Computed values

hydrogen interstitial (H_i) in a-In-Sn-Zn-O with In:Sn:Zn = 3:1:2, mean over sites by HSE06 (relaxed in HSE06) (remark: a learned potential made the glass; not checked against measurements; some of its traps are shallow in r2SCAN, and may ionise in a larger cell) => energy of a hydroxyl with two nearby trapped electrons relative to the hydride in charge state -1 -0.63 eV
interstitial H in amorphous Ga-Sn oxide (Ga:Sn = 1:1), mean over sites by DFT-HSE06 (remark: a learned potential made the glass; not checked against measurements; some of its traps are shallow in r2SCAN, and may ionise in a larger cell) => energy of a hydroxyl with two nearby trapped electrons relative to the hydride in charge state -1 -1.16 eV